{"compound": "Hf2AlSi2", "space_group": "Immm", "method": "DFT (PBEsol)", "computed band-gap energy [eV]": 0.00}
{"compound": "beta-brass (CuZn)", "space_group": "Pm-3m", "system": "-0.75% (111) biaxial strain", "method": "WC", "computed band-gap energy [eV]": 0.00, "observed": "unstrained CuZn (Pm-3m): band gap = 0 eV (metallic, no gap)"}
{"compound": "Ir2NiSn", "space_group": "P4/mmm", "method": "PBEsol+DMFT", "computed band-gap energy [eV]": 0.00}
{"compound": "LaCuS2", "space_group": "P6_3/mmc", "method": "hybrid DFT (HSE06)", "computed band-gap energy [eV]": 3.24}
{"compound": "YTiPt6", "space_group": "P4/mmm", "system": "+2.25% shear, axes [110] and [001]", "method": "hybrid DFT (HSE06)", "computed band-gap energy [eV]": 0.00}
{"compound": "CoNiSi2", "space_group": "P2_1", "system": "(010)-plane biaxial strain: +3.6%, cell clamped out of plane", "method": "DFT (PBEsol)", "computed band-gap energy [eV]": 0.00}
{"compound": "BaPd5", "space_group": "F-43m", "method": "hybrid DFT (HSE06)", "computed band-gap energy [eV]": 0.00}
{"compound": "Ba2YZrO6", "space_group": "C2/m", "system": "at p = 15 GPa", "method": "DFT (r2SCAN)", "computed band-gap energy [eV]": 0.00}
{"compound": "AgAuPbO2", "space_group": "C2/c", "method": "PBE0", "computed band-gap energy [eV]": 2.36}
{"compound": "Lu2AlNbO7", "space_group": "Cm", "system": "-0.8% (001) biaxial strain", "method": "DFT (PBEsol)", "computed band-gap energy [eV]": 4.12}
{"compound": "BaCu2O2", "space_group": "I4_1/amd", "method": "TASK", "computed band-gap energy [eV]": 2.15}
{"compound": "La2Pd4Al3Si", "space_group": "P-4m2", "system": "(100)-plane biaxial strain: +2.4%, cell clamped out of plane", "method": "rMS-RPBEl", "computed band-gap energy [eV]": 0.00}
{"compound": "nickeline (nickel arsenide)", "system": "+2.25% (0001) biaxial strain", "method": "DFT (PBEsol)", "computed band-gap energy [eV]": 0.00, "observed": "unstrained NiAs (niccolite, P63/mmc): band gap = 0 eV (metallic, no gap)"}
{"compound": "Ga5AlN3P3", "space_group": "P3m1", "method": "hybrid DFT (HSE06)", "computed band-gap energy [eV]": 0.00}
{"compound": "NaGe6", "space_group": "Cmcm", "method": "DFT (r2SCAN)", "computed band-gap energy [eV]": 0.00}
{"compound": "Cd3S2Te", "space_group": "Cm", "system": "+4.5% (001) biaxial strain", "method": "GW (G0W0@PBEsol)", "computed band-gap energy [eV]": 0.99}
{"compound": "zinc-blende beryllium sulfide", "system": "+1.5% (111) biaxial strain", "method": "DD-RSH-CAM", "computed band-gap energy [eV]": 4.54, "observed": "unstrained BeS (F-43m): band gap = 5.5 eV"}
{"compound": "Hg2Pb2SnSe5", "space_group": "I4/mmm", "system": "at p = 4 GPa", "method": "DFT (PBEsol)", "computed band-gap energy [eV]": 0.00}
{"compound": "Sr2RhAl", "space_group": "R3m", "method": "DFT (PBEsol)", "computed band-gap energy [eV]": 0.00}
{"compound": "NiAl4", "space_group": "I4/m", "method": "hybrid DFT (HSE06)", "computed band-gap energy [eV]": 0.00}
{"compound": "La2Y4Li5Au", "space_group": "I4/mmm", "method": "MVS", "computed band-gap energy [eV]": 0.00}
{"compound": "Cd3S2Se", "space_group": "P6_3mc", "system": "at p = 2 GPa", "method": "GW (G0W0@r²SCAN)", "computed band-gap energy [eV]": 1.93}
{"compound": "Po3Bi2", "space_group": "R-3m", "method": "N12", "computed band-gap energy [eV]": 0.00}
{"compound": "SnBi2ZrO6", "space_group": "R3", "system": "+1.5% shear, axes [0001] and [1-100]", "method": "DFT (r2SCAN)", "computed band-gap energy [eV]": 1.89}
{"compound": "SrCu4Sn2", "space_group": "I4/mcm", "system": "+2.4% biaxial strain in the (001) plane, other dimensions held", "method": "hybrid DFT (HSE06)", "computed band-gap energy [eV]": 0.00}
{"compound": "ruthenocene (C10H10Ru)", "method": "LAK", "computed band-gap energy [eV]": 3.98}
{"compound": "Sb4SeSTe4", "space_group": "Pm", "method": "sX-LDA", "computed band-gap energy [eV]": 0.27}
{"compound": "Pb3HfTiMnO9", "space_group": "P3m1", "method": "mBJ", "computed band-gap energy [eV]": 2.11}
{"compound": "RbScGaF7", "space_group": "Amm2", "method": "DFT (r2SCAN)", "computed band-gap energy [eV]": 5.79}
{"compound": "C6H6S6", "space_group": "P2_1/c", "system": "at p = 6 GPa", "method": "HSE06+D3", "computed band-gap energy [eV]": 3.20}
{"compound": "CsB3S5", "space_group": "P1", "method": "hybrid DFT (HSE06)", "computed band-gap energy [eV]": 3.53}
{"compound": "Ca2IrNi3P4", "space_group": "P-4m2", "system": "at 4 GPa", "method": "HISS+SOC", "computed band-gap energy [eV]": 0.00}